DFT results

CaMgZn₂In (I4̄m2, #119), in the unit cell of CaMgZn₂Al
functional: r2SCAN
lowest optical phonon at the zone centre (negative if imaginary): 98.22 cm⁻¹

CdBeSSe (Pmn2₁, #31), (001) in-plane biaxial strain of +2.4%, no out-of-plane cell relaxation
functional: r2SCAN
calculated smallest direct gap: 2.348 eV

MgZrNi₂ (Fm3̄m, #225)
functional: EAM (force field)
remark: without LO-TO splitting
highest zone-center phonon frequency: 353 cm-1

Ti₂RuAl (Immm, #71)
functional: HSE06
lowest optical phonon at the zone centre (negative if imaginary): 191.1 cm⁻¹

Rb₂MnBr₄ (I4/mmm, #139)
functional: PBEsol
remark: not the ground state
volume: 33.3 Å³/atom

Ag₃GeS₄ (I4̄2m, #121)
functional: MACE-MPA-0 (machine-learned potential)
elastic constant C44: 19.06 GPa
Poisson's ratio (Hill average): 0.381
longitudinal speed of sound in a polycrystal: 3.696 km/s
transverse speed of sound in a polycrystal: 1.621 km/s
elastic Debye temperature: 191.6 K

PdAlF₆ (C2/m, #12)
functional: vdW-DF3-opt2
volume: 12.2 Å³/atom

Ca₂Au (Cmce, #64)
functional: rev-vdW-DF2
remark: without LO-TO splitting
highest zone-center phonon frequency: 179 cm-1

Zr₂W₃Al (R3̄m, #166)
functional: PBEsol
lowest optical phonon at the zone centre (negative if imaginary): 111.9 cm⁻¹
resistivity from phonons at 300 K (in the basal plane): 24.04 μΩ cm
resistivity from phonons at 300 K (along c): 33.89 μΩ cm
electron-phonon coupling constant λ: 0.530
electrons' mean free path at 300 K: 3.881 nm

MgGeS₂ (R3̄m, #166)
functional: AM05
volume: 19.0 Å³/atom

SrScAgSe₃ (Cmcm, #63)
functional: HSE06
calculated smallest direct gap: 2.020 eV

Zr3P2O3 (Cmcm)
functional: r2SCAN+D3(BJ)-ATM
remark: doubtful
hole mass (harmonic mean over directions): 1.325 m_e

Ti₅HfCN₅ (P3m1, #156)
functional: vdW-DF2
density of states within about 0.4 eV of the Fermi level: 0.434 states/eV per atom

In₃CuCl₄ (I4̄2m, #121)
functional: AM05
remark: doubtful: it includes the strain energy of another functional's geometry
formation energy: -0.55 eV/atom

Ti₂Ag (I4/mmm, #139), [100] axis strained uniaxially by -1%
functional: MACE-MPA-0 (machine-learned potential)
energy relative to the unstrained cell: 0.803 meV/atom
uniaxial stress, positive in tension: -1.496 GPa

VMoF₆ (R3̄, #148), uniaxial [112̄0] strain of +2.25%, laterally clamped
functional: MACE-MPA-0 (machine-learned potential)
lowest optical phonon at the zone centre (negative if imaginary): 100.9 cm⁻¹